Calculations on an O atom (neighbours Zn at 1.95 Å (which has 4 O), In at 2.08 Å (4 O), In at 2.20 Å (6 O), Zn at 2.22 Å (5 O); 2.69 Å from the defect) at an O vacancy holding one H (charge +1; as H on metal; the missing O was bonded to 1 In and 3 Zn; nearest metals In at 2.0 Å, Zn at 2.1 Å, Zn at 2.2 Å, Zn at 2.7 Å and Zn at 3.2 Å) in amorphous oxide with a metal composition of In:Ga:Zn = 3:1:1 with r²SCAN (remark: not checked against measurements; a learned potential made the glass; without the cell's charged background, about 0.2 eV higher per unit of positive charge; with the core hole its sign may differ) yield an O 1s binding energy shift in the initial-state approximation, relative to the O mean in the pristine film of 0.23 eV and an initial-state O 1s core-level binding energy shift relative to the same atom in the defect-free structure of 0.42 eV. Calculations on a vacancy of Zn next to a vacancy of Zn in zinc-blende ZnS (space group F-43m) (in its lowest form at each charge) with DD-r²SCAN (remark: the pair may not be bound; not checked against measurements) yield a ΔV_rel (q = -3, E_F = E_V) of -13.0 Å3, a relaxation volume in charge state -3 with the Fermi level at the conduction band minimum of -42.6 Å3, a lowest (most negative or least positive) strain derivative of the formation energy among defect orientations, (001) biaxial tension, charge state -3, Fermi level at the valence band maximum of 48 meV/%, a max. slope of formation energy vs. (001) biaxial tensile strain across orientational variants of the defect, q = -3, E_F = VBM of 59 meV/%, a strain sensitivity of the defect formation energy under [110] uniaxial tensile stress, signed minimum over orientations (q = -3, Fermi level at VBM) of 14 meV/% and a max. dE_f/dε over orientations (uniaxial stress ∥ [110], tensile ε > 0, q = -3, E_F = E_VBM) of 46 meV/%. Calculations on the reaction Hf(NMe2)4 → C8H23HfN4* + H* (by C-H scission; Hf(NMe2)4 = tetrakis(dimethylamido)hafnium) at a full inhibitor layer of butanethiol (bound by BuSH → C4H9S* + ½ H2; 5.7 per nm²), less one molecule per cell, on bare Ru(0001) (1.57 nm² cell, gas at 10 Pa) with transition-state theory on optB88-vdW//r²SCAN+rVV10 (remark: not checked against measurements; a product has no bond to the surface, and might desorb; an unconfirmed saddle; assumes that the H is carried off; with estimated vibrations) yield a common logarithm of the net per-site reaction rate in s⁻¹ at 150 °C, competition from other reactions ignored of -21.9, a common logarithm of the net per-site reaction rate in s⁻¹ at 250 °C, competition from other reactions ignored of -19.0 and a common logarithm of the net per-site reaction rate in s⁻¹ at 350 °C, competition from other reactions ignored of -17.0. With r²SCAN+rVV10, we obtain for the reaction CH3S* + H2 → MeSH + H* at a full inhibitor layer of methanethiol (bound by MeSH + OH* → CH3S* + H2O; 4.5 per nm²) on amorphous Al2O3 surface with an OH density of 7.2 nm⁻² (1.11 nm² periodic slab model) (remark: one patch of a glass that a learned potential made; the slab has a lower form) a final-state (FS) bond length of the new H–Al bond of 1.58 Å. Calculations on the gas-phase electron-impact dissociative ionization e + Lu(OH)3 → Lu(OH)2⁺ + OH + 2e with B2GP-PLYP-D3(BJ)//ωB97X-D3(BJ) (remark: not checked against measurements) yield a thermodynamic energy threshold E_thr at 0 K of 11.23 eV. With r²SCAN+rVV10, we obtain for the band of the bend of SiH bonded to three C (24 modes per cell) on 4H-SiC(0001) with 1 ML of H atop the surface Si atoms (slab model with a cell area of 1.0 nm²) an intensity-weighted mean harmonic frequency of 770 cm^-1 and a harmonic vibrational frequency upon H-to-D isotopic substitution of 559 cm^-1. With ωB97M-V/SMD//B3LYP-D4, we obtain for the first transition state in the aqueous cleavage of the Si-F bond of Si(OSiH3)3-F (a cluster model of fluorinated SiO2) by water (helped by F⁻) (3 further explicit waters, etchant at 1 mol/L, associative path; at this point: Si-O forms) a Wiberg index of the scissile Si–F bond to the leaving group of 0.56, an IAO atomic charge at the Si centre of 1.95 e, an IAO partial charge of the leaving fluorine atom of -0.61 e and a Si-O Wiberg bond order (forming bond) of 0.20. Calculations on the reaction Ru(tmm)(CO)3 → Ru(tmm)(CO)2* + CO* (Ru(tmm)(CO)3 = tricarbonyl(trimethylenemethane)ruthenium) on pristine Pt(111) (1.07 nm² periodic slab model) with rev-vdW-DF2//r²SCAN+rVV10 (remark: r2SCAN+rVV10 missed its lab check on barriers; its electronic state is in doubt) yield an E_TS relative to the separated reactants of -2.99 eV. With ωB97M-V//PBE0-D3(BJ), we obtain for the gas-phase reaction Ru(acac)2(CO)2 + H2 → RuH(acac)(CO)2 + Hacac (acac: acetylacetonato) (remark: not checked against measurements) a reaction enthalpy ΔH_r at T = 298 K of 61.2 kJ/mol, a G(products) − G(reactants) at 298 K and 1 bar of 34 kJ/mol, a G(products) − G(reactants) at 500 K and 1 bar of 13 kJ/mol and a G(products) − G(reactants) at 700 K and 1 bar of -6 kJ/mol. With DFT-LDA, we obtain for Ruddlesden-Popper Ca2TiO4 ((001) film at 0% biaxial strain, space group Pbca, the ideal Ruddlesden-Popper cell's axes a ≤ b) (remark: the same calculation in PBEsol on the r2SCAN+rVV10 structure missed its lab check) a clamped-ion permittivity ε_∞,a of 5.16, an ion-clamped dielectric constant along b of 5.16 and an ε_∞ along c of 4.83. With ωB97M-V//ωB97X-D3(BJ), we obtain for gaseous InF3(NHMe2) (name: (dimethylamine)trifluoroindium) a ΔE for relaxation of the cation from the neutral geometry to a weakly bound fragment complex of -2.34 eV. With r²SCAN, we obtain for cubic zinc-blende Al0.67Sc0.33N with Ti substituted on 6.25% of the cation sites and 2.08% of the cation sites left vacant for charge compensation (zero pressure, one Al28Sc16Ti3N48 SQS) (remark: not checked against measurements) an a of 4.560 Å. With HSE06 on r²SCAN+rVV10 geometries, we obtain for zinc blende AlN doped with 50% Sc on the cation sites (zero pressure, one Al24Sc24N48 SQS) (remark: not checked against measurements) a ΔE relative to wurtzite of 59.3 meV per formula unit. Calculations on an O atom (bonded to 4 Zn; 2.58 Å from the defect) at interstitial H (charge +1; as a hydroxyl; nearest metals Zn at 2.3 Å, Zn at 2.4 Å, Zn at 2.5 Å, Zn at 2.6 Å and Zn at 2.7 Å) in amorphous ternary oxide containing indium and zinc in a mole ratio of 1 to 3 with r²SCAN (remark: not checked against measurements; a learned potential made the glass; without the cell's charged background, about 0.2 eV higher per unit of positive charge; with the core hole its sign may differ) yield an O 1s binding energy shift in the initial-state approximation, relative to the O mean in the pristine film of -0.12 eV and an initial-state O 1s core-level binding energy shift relative to the same atom in the defect-free structure of 0.05 eV. Calculations on Al(CH3) adsorbed on Mo(321) with rev-vdW-DF2 (remark: this method missed its lab check) yield a formation energy w.r.t. Al(s) + CH4(g) + H2(g) of -1.16 eV. With scalar-relativistic r²SCAN, we obtain for a two-atom system of uncharged Mn and Te in free space (lowest-energy electronic state found) a relative energy E_rel of the second-lowest vs. the lowest electronic configuration found at 0.35 Å of 0.56 eV, a relative energy E_rel of the second-lowest vs. the lowest electronic configuration found at 0.4 Å of 0.53 eV, a relative energy E_rel of the second-lowest vs. the lowest electronic configuration found at 0.45 Å of 0.88 eV, a relative energy E_rel of the second-lowest vs. the lowest electronic configuration found at 0.6 Å of 0.90 eV, a relative energy E_rel of the second-lowest vs. the lowest electronic configuration found at 0.8 Å of 0.42 eV and a relative energy E_rel of the second-lowest vs. the lowest electronic configuration found at 1 Å of 0.18 eV. With HSE06 on r²SCAN+rVV10 geometries, we obtain for a freestanding (110)-oriented tetragonal ZrO2 (P42/nmc) thin film with a thickness of 2 cation layers (reference cell for hkl: 3.6 × 3.6 × 5.2 Å, adsorbate loading per face: 2 H2O per 26 Å²) (remark: not checked against measurements; the bare film was held to its symmetry; sensitive to the arrangement of H) an ionisation energy change ΔIE from the bare film (bulk band-edge reference, two-face average) of -1.49 eV. Calculations on a substitutional Mg impurity in elemental rhodium (Rh) (space group Fm-3m) with RPBE + defect scattering theory yield a Δρ_0/c in the dilute limit of 3.11 μΩ cm per at.%. Calculations on In_3 on TiN(111) with the next N plane completely substituted by O (lowest-energy flat-lying configuration) with r²SCAN+rVV10 (remark: an idealized termination) yield a minimum In–In distance within the cluster of 3.83 Å, a d_min(O_surf) of 2.34 Å, a net Bader charge of the cluster of 2.35 e, a cluster net spin magnetic moment from Hirshfeld analysis of 0.0 μ_B and an E_adh (vs. isolated cluster at its as-adsorbed geometry, positive if bound) of 5.53 eV. With r²SCAN with half a core hole, we obtain for an O atom (of a hydroxyl; neighbours Ga at 2.03 Å (which has 5 O), Ga at 2.05 Å (5 O), Zn at 2.22 Å (5 O); H at 0.981 Å; 0.98 Å from the defect) at interstitial H (charge +1; as a hydroxyl; nearest metals Ga at 2.4 Å, Ga at 2.4 Å, Zn at 2.4 Å, Ga at 2.7 Å and Zn at 2.9 Å) in amorphous In-Ga-Zn oxide (In:Ga:Zn = 1:2:1) (remark: such values missed their lab check; a learned potential made the glass) a change in oxygen K-edge X-ray absorption onset energy from that of the same atom without the defect of 1.88 eV and an O K-edge XAS centroid shift vs. the same atom in the defect-free structure of 0.91 eV. Calculations on an isolated pair of neutral Li and Mn atoms (lowest electronic state found, spin-unrestricted) with scalar-relativistic r²SCAN yield an expectation value of S² at a separation of 0.7 Å of 1.00, an expectation value of S² at a separation of 0.8 Å of 1.00, an expectation value of S² at a separation of 0.9 Å of 1.00, an expectation value of S² at a separation of 1 Å of 2.08, an expectation value of S² at a separation of 1.1 Å of 2.21 and an expectation value of S² at a separation of 1.2 Å of 2.43. With GGA-PBEsol, we obtain for Ca and Si co-doped wurtzite AlN (8.33% and 8.33% of cation sites, respectively) ((0001) thin film, in-plane biaxial strain -2%, one Al40Ca4Si4N48 quasirandom supercell, homogeneous ferroelectric switching along the path through the planar h-BN-like configuration) (remark: not checked against measurements) an energy barrier for polarization reversal of 582.6 meV per formula unit, an energy of the switched state relative to the initial state, with the dopant sites unchanged of 1.2 meV per formula unit and a P_sp (half the switching charge along c) of 141.4 μC/cm². Calculations on Ca3Ag2Al7 (space group R-3m) (r2SCAN structure) with HSE yield a ρλ along the a axis at constant λ of 13.1 ×10⁻¹⁶ Ω m², a ρλ along the c axis at constant λ of 26.4 ×10⁻¹⁶ Ω m² and a constant-mean-free-path ρλ (harmonic mean over the three principal axes) of 15.8 ×10⁻¹⁶ Ω m². With r²SCAN, we obtain for an O atom (bonded to 3 Ga and 1 Zn; to 3 Ga without the defect; 3.91 Å from the defect) at an O vacancy (charge +2; the missing O was bonded to 1 Ga and 3 Zn; nearest metals Ga at 2.1 Å, Zn at 2.4 Å, Zn at 2.4 Å, Zn at 2.6 Å and Zn at 2.9 Å) in amorphous oxide with a metal composition of In:Ga:Zn = 1:3:6 (remark: not checked against measurements; a learned potential made the glass; includes a lasting rearrangement of the glass; without the cell's charged background, about 0.2 eV higher per unit of positive charge; with the core hole its sign may differ) an O 1s binding energy shift in the initial-state approximation, relative to the O mean in the pristine film of 1.14 eV and an initial-state O 1s core-level binding energy shift relative to the same atom in the defect-free structure of 0.51 eV. Calculations on the aqueous cleavage of the Al-N bond of [Al(OH)3-NH2]⁻ (a cluster model of AlN in an alkali) by HF with H3O⁺ (with 3 extra waters treated explicitly, 1 mol L⁻¹ preassembled etchant, metal first coordinates the incoming group) with LC-ωPBE-D3(BJ)/SMD//B3LYP-D4 (remark: this method missed its lab check; the change with temperature is unreliable; the metal has fewer neighbors than in many solids, so may react far more easily than its film; the metal may hold too few waters; ωB97M-V's barriers on metals are below measured ones) yield a log₁₀(k_TST/s⁻¹) per bond (80 °C, [preassociated etchant] = 1 M) of 8.6. With transition-state theory on HSE06-D3(BJ)//r²SCAN+rVV10, we obtain for the reaction O-H* + Ru(EtCp)2 → O-Ru(EtCp)* + EtCpH (Ru(EtCp)2 = bis(ethylcyclopentadienyl)ruthenium) at a full inhibitor layer of CF3COOH (bound by CF3COOH + OH* → C2O2F3* + H2O; 3.4 per nm²), less one molecule per cell, on amorphous SiO2 surface with an OH density of 4.1 nm⁻² (10 Pa gas pressure, 1.45 nm² cell) (remark: not checked against measurements; one patch of a glass that a learned potential made; the separated products may be too high; the slab has a lower form; with estimated vibrations) an E_A (Arrhenius) for volatile product desorption at 250 °C of 0.51 eV and a log10 k_des (k_des in s⁻¹) for the gaseous product at 250 °C of 12.9. With harmonic transition-state theory on rev-vdW-DF2, we obtain for the reaction Mo(C6H6)* → Mo(cyclo[CCHCHCHCHCH])* + H* on Mo/N-terminated β-Mo2N(001) (remark: this method missed its lab check on barriers) a log10 of the forward rate constant in s⁻¹ at 200 °C of 5.7, a log10 of the forward rate constant in s⁻¹ at 300 °C of 6.8, a log10 of the forward rate constant in s⁻¹ at 400 °C of 7.6 and a 300 °C reverse rate constant per site at unit coverages, log10(k/s⁻¹) of 6.9. With r²SCAN+rVV10//rev-vdW-DF2, we obtain for SiHF2(ads) on Ir(211) (remark: the same calculation in rev-vdW-DF2 missed its lab check) an E_f [HF(g)/SiH4(g)/H2(g) reference] of -4.25 eV. With scalar-relativistic CCSD(T), we obtain for a two-atom system of uncharged Ti and Tc in free space (zero of energy at infinitely separated atoms, lowest electronic state obtained) (remark: not checked against measurements) an interaction energy ΔE_int at 0.9 Å of 169.8 eV, an interaction energy ΔE_int at 1 Å of 98.53 eV, an interaction energy ΔE_int at 1.1 Å of 56.79 eV, an interaction energy ΔE_int at 1.2 Å of 31.40 eV and an interaction energy ΔE_int at 1.3 Å of 15.80 eV. Calculations on antipolar orthorhombic Pbca HfO2 with a boron cation fraction of 12.5% and a compensating oxygen-vacancy concentration of 3.12% of O sites (zero pressure, one Hf28B4O62 SQS) with r²SCAN+rVV10 (remark: not checked against measurements) yield an E − E_Pca2_1 of -13.1 meV per formula unit. With r²SCAN with half a core hole, we obtain for an O atom (neighbours Ga at 1.84 Å (which has 4 O), Zn at 1.94 Å (5 O), In at 2.33 Å (5 O), In at 2.36 Å (6 O)) in amorphous oxide with a metal composition of In:Ga:Zn = 3:1:2 (sample 2, generated by quenching, no defect introduced, smeared by 1 eV, energy axis anchored to the peak position measured for ZnO) (remark: such values missed their lab check; a learned potential made the glass) a X-ray absorption onset E_onset at the O K edge (0.25 Mb criterion) of 532.09 eV, a centre of gravity of the oxygen K-edge X-ray absorption spectrum over 528–548 eV of 538.90 eV, an E_peak (O K-edge XAS, peak 1 of 4) of 533.6 eV, an O K-edge absorption peak energy (2nd of 4 peaks) of 535.3 eV, an O K-edge absorption peak energy (3rd of 4 peaks) of 538.8 eV and an O K-edge XANES peak energy (peak 4 of 4) of 547.0 eV. With r²SCAN, we obtain for brittle cleavage parallel to the (0001) crystallographic plane of trisilicon tetranitride (Si3N4) (space group P63/m) (isostructural with β-Si3N4, split between atomic planes separated by 1.45 Å to expose silicon and nitrogen on each face) a traction at a rigid opening displacement of 1.4 Å of 24.0 GPa, a traction at a rigid opening displacement of 1.9 Å of 9.73 GPa, a traction at a rigid opening displacement of 2.6 Å of 2.91 GPa and a traction at a rigid opening displacement of 3.6 Å of 0.65 GPa.